DFT results

compound, space group, theory, result
orthorhombic Ag4SbS4, Cmcm, r2SCAN, average volume per atom 23.0 Å3/atom
Ba4TiP4, P-43n, r2SCAN+rVV10 shifted to the HSE06 gap, refractive index in the long-wavelength limit 2.85; clamped-ion dielectric permittivity ε(∞) 8.14; real refractive index (589 nm) 3.73; direct optical absorption onset E_onset at 1 μm⁻¹ 1.71 eV; theoretical onset energy in excess of the band gap E_g 0.03 eV; direct optical absorption onset E_onset at 10 μm⁻¹ 1.96 eV
Sc6MgMn2, Immm, r2SCAN, ⟨V_Bader⟩(Sc) 17.5 Å3; ⟨V_Bader⟩(Mg) 28.9 Å3; ⟨V_Bader⟩(Mn) 33.8 Å3
Y2RuIrGe2, Pmc21, r2SCAN, real part of the dielectric constant at a wavelength of 633 nm 6.5; Im(ε) at 633 nm 15
tetragonal NbMoRu, P4/nmm, r2SCAN, "CIE L* 84; CIELAB a* (+ red, − green) 2; CIELAB yellow-blue coordinate b* 1; C* 2"
orthorhombic Sn3B3O7F, Pna2_1, r2SCAN, electron effective mass m* 2.10 mₑ
triclinic Co2HAsO6, P1, r2SCAN+U shifted to the HSE06 gap, theoretical onset energy in excess of the band gap E_g 0.02 eV; direct optical absorption onset E_onset at 10 μm⁻¹ 2.67 eV; α_dir(589 nm) 0.00 per μm; photovoltaic efficiency limit of a 0.5 μm film from direct optical transitions 10.9 %
tetragonal Ca2LaAlO, P4/mmm, r2SCAN, reflectance trough wavelength 740 nm; reflectance at the dip minimum 44 %